First-principles data

| Formula | Space group | Method | Result |
|---|---|---|---|
| tetragonal FeIrAl₂ | P4/mmm | r²SCAN | mean atoms-in-molecules (AIM) charge on Fe -1.23 e; mean atoms-in-molecules (AIM) charge on Ir -2.58 e; mean atoms-in-molecules (AIM) charge on Al 1.90 e |
| hexagonal Nb₄C₂SbAs | P-6m2 | r²SCAN | n(Sb 5p) per atom summed over filled states 3.4; mean energy of the filled antimony 5p states measured from the Fermi level -3.95 eV; n(As 4s) per atom summed over filled states 1.5; mean energy of the filled arsenic 4s states measured from the Fermi level -11.95 eV; n(As 4p) per atom summed over filled states 3.6; mean energy of the filled arsenic 4p states measured from the Fermi level -4.02 eV |